| Crystal | Symmetry | measured | Theory | Result |
|---|---|---|---|---|
| cubic LiCa4B3N6 | No. 229 | density 2.615 g/cm³ (cubic, X-ray density) | r²SCAN | density 2.65 g/cm³; energy above competing phases -41 meV/atom; cohesive energy 5.43 eV/atom |
| rhombohedral Ti3Pd2C2 | No. 166 | - | r²SCAN | energy of formation -0.8 eV/atom |
| cubic LiBiSe2 | No. 227 | - | r²SCAN | bulk modulus 40 GPa |
| trigonal LiMgInF6 | No. 150 | - | r²SCAN | density 4.17 g/cm³; energy above competing phases 4 meV/atom; cohesive energy 4.46 eV/atom |